Calculations on TiSn2NbS8 (space group #156) with r2SCAN+D3(BJ) yield a formation energy of -0.98 eV per atom. Calculations on V2TiWS8 (space group #25) with DFT (LDA) (remark: doubtful: it includes the strain energy of another functional's geometry) yield a formation energy of -1.19 eV per atom. Calculations on Ge6SnS3Se4 (space group Cm) with MACE-MPA-0 (machine-learned potential) yield a formation energy of -0.24 eV per atom. Calculations on C2H6Cl5SeTa (space group #36) with PET-OMat-S+D3(BJ) (machine-learned potential) yield a formation energy of -0.78 eV per atom. Calculations on AgCuMgSiS4 (space group #82) with DFT (r2SCAN) yield a formation energy of -0.81 eV per atom. Calculations on Ag2SiTe3 (space group #44) with DFT (LDA) (remark: doubtful: it includes the strain energy of another functional's geometry) yield a formation energy of 0.03 eV per atom. Calculations on CdZr3N (space group Cmcm) with r2SCAN+D3(BJ)-ATM yield a formation energy of -0.95 eV per atom. With hybrid DFT (HSE06), we obtain for La4Ge2SSe (space group Imma) (Imma order with 46% unlike pairs) (remark: doubtful: it includes the strain energy of another functional's geometry) a formation energy of -1.65 eV per atom. Calculations on InGa2Sb3N6 (space group #38) with WC (remark: doubtful: it includes the strain energy of another functional's geometry) yield a formation energy of 0.30 eV per atom. Calculations on Pb2CdSTe2 (space group I4/mmm) with DFT-PBEsol yield a formation energy of -0.33 eV per atom. With rev-vdW-DF2, we obtain for ScGaCl6 (space group #5) a formation energy of -1.75 eV per atom. With r2SCAN-L, we obtain for ordered Hf0.5Ti0.5As0.5Sb0.5 (space group #156) (ordering with P3m1 symmetry, 25% of pairs unlike) (remark: doubtful: it includes the strain energy of another functional's geometry) a formation energy of -0.72 eV per atom.